First-principles data

When the etch step *Zn + *OH + HBr(g) → *Zn-Br + H2O(g) (HBr turning OH into H2O, with its Br going to Zn; once the site has reacted with 1 HBr) on bare amorphous InGaZnO4 (1.16 nm² cell) is calculated with r2SCAN+rVV10 (remark: one patch of a glass that a learned potential made), the new Zn–Br bond length in the product is 2.47 Å.